Computed values

| formula | symmetry | functional | remark | top zone-centre optical mode [cm⁻¹] |
|---|---|---|---|---|
| Nb5C2 | C2/c | DFT (PBEsol) | without LO-TO splitting | 675 |
| GaPt₂SrGe | P4/nmm, no. 129 | PET-OMat-S (machine-learned potential) | without LO-TO splitting | 201 |
| In2GaTe3 | I4/mmm | DFT (PBEsol) | without LO-TO splitting | 124 |
| Mo₂W₃Ge₂Si₈ | C2/m, no. 12 | DFT (PBEsol) | without LO-TO splitting | 424 |